HISS gives a C dangling bond back-bonded to three Si atoms near the interface of SiO2 on the polar faces of 4H-SiC (model 3) (0.9 Å into the 4H-SiC from interface 2, the C face, (000-1), of 4H-SiC against SiO2) (remark: one site in one model; the same calculation in HSE06 failed its lab check) a trap energy ET − EV for the 0/-1 transition, with EV of 4H-SiC of 2.22 eV.